formula; symmetry; system; method; remark; K_0 [GPa]
ordered Si₀.₅Ge₀.₅C₃; P4̄m2; superlattice with a 1 + 1 repeat; DFT (PBE); -; 263
MoWSe2Te2; P-6m2; 1 + 1 superlattice; PBE+D3(BJ); -; 54
TiPd₂NiSi₄; Pm; -; MACE-MPA-0 (machine-learned potential); -; 131
Cd₃SSeTe; Cm; -; Stillinger-Weber (force field); -; 51
AlBNAs; P6̄m2; -; PET-OMat-S+D3(BJ) (machine-learned potential); -; 82
FeCoB2; Pmn21; -; PET-OMat-S (machine-learned potential); -; 276
BiRuO₃; R3c; -; SevenNet-0 (machine-learned potential); doubtful: it relaxed to a cell whose proportions differ from the given one's by over 8%; 116
NaAgIn₂Se₄; Pc; superlattice with a 2 + 2 repeat; PET-OMat-S+D3(BJ) (machine-learned potential); -; 39
CsSnIClBr; Pmmm; 1 + 1 superlattice; PET-OMat-S (machine-learned potential); -; 19
Zr2TaNbC2N2; Pc; 2 + 2 superlattice; PET-OMat-S (machine-learned potential); -; 256
GeSSe; P3m1; -; PBEsol+D3(BJ); -; 49
V₂NbCN₂; Amm2; -; PET-MAD-S 1.6 (machine-learned potential); -; 245